First-principles data

H6CoN2Cl2 [Imma, No. 74], V_Cl^{×}, 44-atom simulation cell, with respect to the elemental phases by PET-OMat-S (machine-learned potential) => formation energy E_f 2.4 eV
MnSn2SbO8 [Cmmm], neutral Sb-on-Sn antisite, 24-atom cell, from the pure elements by AM05 (remark: doubtful: it includes the strain energy of another functional's geometry) => formation energy E_f 1.0 eV
TaIr2Ga [P4/mmm, No. 123], H_i^{×}, 32-atom simulation cell, with respect to the elemental phases by HSE (remark: doubtful: it includes the strain energy of another functional's geometry) => formation energy E_f 0.1 eV
Ga5Al3As4Sb4 [Cm, No. 8], V_As^{×} (site 2 of 4), 32-atom simulation cell, with respect to the elemental phases by r²SCAN+D4 (remark: doubtful) => formation energy E_f 3.5 eV